Calculated properties

According to RPBE on r²SCAN geometries, interstitial Nb (Nb$_{\mathrm{i}}$) in TiAlN$_2$ (I4$_1$/amd, tetragonal) (an ordered alloy) (remark: not checked against measurements; it pushes an atom of Al off its site) has an E$_{sol}$(Nb) vs. bulk Nb of 8.08 eV. According to PBEsol ΔSCF on r²SCAN+rVV10 geometries, a Cl atom (bonded to Nb, and to Hf of the surface; Cl-Nb 2.51 Å, Cl-surface Hf 2.61 Å) of intact adsorbed NbCl5 on hydroxylated m-HfO$_2$($\bar{1}$11) with terminal and bridging OH coverages of 2.3 and 2.3 nm⁻² (coverage 0.76 per nm²) (remark: its lab check passed, but had no case like this; a bond of the surface opens) has a Cl 2p3/2 core-level binding energy (CLBE, from the surface's pre-adsorption vacuum level, aligned to one measured peak) of 204.06 eV.